NaCN4H3O (Pmma), sheet, 1 layer / PET-MAD-S 1.6+D3(BJ) (machine-learned potential) / cleaving energy 0.9 J m-2
hafnium selenide (HfSe3) (#11), boron dopant on a selenium site (site 3 of 3), 1 out of 24 / rVV10 (remark: doubtful) / substitution energy 3.8 eV
K2MnHgCl6 (P-1), (110) surface, 14.4 Å film / HISS (remark: not the ground state) / E_vac − E_CBM 3.5 eV
intermetallic Mg2YNi, (001) slab, ~12 Å thick, indexed on the ordered crystal's axes / GGA-PBEsol / mean density of states in a window of roughly ±0.2 eV centred on E_F 0.577 states/eV per atom
iron nickel boride (Fe3NiB2) (#42) / DFT-LDA / net magnetization 0.9 μB/atom
intermetallic NbIrCo (#63) / r²SCAN / V/N 14 Å³ per atom
Bi2O2ClBr (#99), hafnium dopant on a bismuth site (site 2 of 2), 1 out of 8 / r2SCAN+D3(BJ) (remark: doubtful) / substitution energy -3.5 eV
stishovite (SiO2), (001) surface plane, 9.4 Å slab / HSE / surface energy per unit area 2.9 J m-2; vs observed: SiO2 (amorphous): mean surface energy 0.259 J/m² (296 K, surface in air, HF solution calorimetry)
Hf2GaN (P63/mmc) / r²SCAN / unit-cell parameter a 3.204 Å / lattice parameter c 13.84 Å
MgFeNi2C (P4/mmm) / GGA-PBEsol / unit-cell parameter a 3.783 Å / lattice parameter c 3.703 Å / density 6.567 g/cm3 / average distance from each atom to its closest neighbor 2.026 Å / average distance from Mg to its 12 nearest neighbors 2.656 Å
MgAg2MnO4 (P2/m), neutral Mn vacancy, 32-atom cell / PBEsol+SOC / net magnetic moment of the simulation cell (spin only) 5.009 μB / highest spin magnetic moment among all atomic sites 2.618 μB / highest atom-resolved orbital moment m_L in absolute value 0.051 μB
niobium telluride (NbTe5) (#63), 2D form, layer count 1 / HSE06+D3(BJ) (remark: doubtful: it includes the strain energy of another functional's geometry) / heat of formation -0.1 eV/atom